At the rev-vdW-DF2//r2SCAN+rVV10 level, the reaction OH* + imidazole → N2C3H3* + H2O on amorphous SiO2 surface bearing 4.1 OH groups per nm² (1.45 nm² supercell) (remark: r2SCAN+rVV10 missed its lab check on barriers; one patch of a glass that a learned potential made; the adsorbed and transition states count from slightly different forms of the surface; the reference surface relaxed to a lower form; the slab has a lower form) shows an activation barrier from the adsorbed state of 2.06 eV.

At the RPBE//r2SCAN+rVV10 level, the etch step (*Si)2(*SiI)SiI + HI(g) → (*Si)(*SiI)SiI2 + *SiH (HI breaking the Si-Si back bond) on Si(100)-(2×1), with one I on each dimer atom (1.18 nm² cell) (remark: r2SCAN+rVV10 missed its lab check on barriers; a lower path may exist; includes the strain of a crowded layer) shows an activation energy from the adsorbed state of 3.57 eV, a saddle-point energy relative to the separated-reactant asymptote of 3.60 eV, an E_a (reverse) of 1.25 eV and an overall activation energy (maximum energy increase from any state to any subsequent state) of 3.60 eV.

At the RPBE//r2SCAN+rVV10 level, the reaction Si3H8(g) + H* → SiH3* + Si2H6(g) (exchange with a surface group; the molecule's Si atom gives one of its own H atoms to the leaving group, and takes the surface's) at a surface Ge atom next to Ge on H-covered Si(001)-2×1 (2.36 nm² cell) (remark: not checked against measurements) shows an activation energy from the adsorbed state of 1.57 eV, a ΔE_TS with reactants at infinite separation as reference of 2.02 eV, an energy barrier of the reverse surface reaction, from adsorbed products of 1.97 eV and an energetic span δE, max(E_j − E_i) with state j after state i, desorption included of 2.02 eV.

At the RPBE//r2SCAN+rVV10 level, the reaction O-H* + HfCl4 → O-HfCl3* + HCl (first ligand exchange) on amorphous Al2O3 with 7.2 OH groups per square nanometer (1.11 nm² surface cell) (remark: r2SCAN+rVV10 missed its lab check on barriers; one patch of a glass that a learned potential made; other bonds change too; the saddle may be that of another motion) shows an activation energy from the adsorbed state of 0.63 eV, a ΔE_TS with reactants at infinite separation as reference of 0.20 eV, a reverse barrier from an intermediate of 0.09 eV and an energetic span δE, max(E_j − E_i) with state j after state i, desorption included of 0.63 eV.

At the HSE06-D3(BJ)//r2SCAN+rVV10 level, the reaction NH3(g) → NH2* + H* (dissociative adsorption; NH2 goes to the Ga adatom and H to the N rest atom) at an adatom and the nearest rest atom (bare Ga and bare N) on clean Ga-adatom GaN(000-1)-(2×2) surface (1.05 nm² surface cell) (remark: r2SCAN+rVV10 missed its lab check on barriers) shows an activation energy from the adsorbed state of 0.23 eV, a ΔE_TS with reactants at infinite separation as reference of -1.27 eV and an energy barrier of the reverse step of 1.74 eV.